Calculated properties

crystal & symmetry & functional & volume [Å³ per atom] \\
\hline
triclinic MoSb$_{14}$O$_{24}$ & P1, no. 1 & r2SCANh & 18.2 \\
orthorhombic Sn$_2$InNa & P2$_1$2$_1$2$_1$, no. 19 & r²SCAN & 30.0 \\